Calculated properties

LiMnPO4 [Pnma] by r2SCANh → calculated band-gap energy 4.8 eV